Calculated properties

wurtzite GaN (P63mc), Pb on Ga's site, charge -1
functional: r2SCAN
isotropic on-site force constant of Pb: 14.3 eV/Å²